Ca2BCF3 (#125) was studied in r2SCAN+rVV10, where its calculated density equals 3.11 g/cc, its energy above the lowest-energy combination of other phases equals 4 meV per atom and its energy of cohesion equals 5.93 eV per atom.
BaSrGe6 (P-6m2) was studied in r²SCAN, where its calculated density equals 5.51 g/cc, its energy above the lowest-energy combination of other phases equals 115 meV per atom, its energy of cohesion equals 3.72 eV per atom and its electronic DOS g(EF) equals 0.34 per eV per atom.
In experiments on LaBO3 (P21/m), the density is 5.12 g/cm³ (high-temperature monoclinic, X-ray density). Within r²SCAN, H-LaBO3 (P21/m) is found to have a calculated density of 5.11 g/cc, an energy above the lowest-energy combination of other phases of 16 meV per atom and an energy of cohesion of 7.06 eV per atom.
Within vdW-DF3-opt2, KF5 (#139) is found to have a calculated density of 2.55 g/cc and an energy above the lowest-energy combination of other phases of 5 meV per atom.
CaMg2Cd (#63) was studied in r²SCAN, where its calculated density equals 3.18 g/cc, its energy of cohesion equals 1.83 eV per atom and its electronic DOS g(EF) equals 0.551 per eV per atom.
Within r²SCAN, KNb3S6 (#11) is found to have a calculated density of 3.51 g/cc, an energy of cohesion of 5.16 eV per atom and an electronic DOS g(EF) of 0.218 per eV per atom.
ordered HgI0.5Br1.5 (#5) was studied in r2SCAN+rVV10, where its calculated density equals 6.16 g/cc, its energy above the lowest-energy combination of other phases equals 38 meV per atom and its energy of cohesion equals 1.68 eV per atom.
(H3O)PbI3 (#146) was studied in PBE, where its calculated density equals 3.93 g/cc, its energy above the lowest-energy combination of other phases equals 26 meV per atom and its energy of cohesion equals 2.75 eV per atom.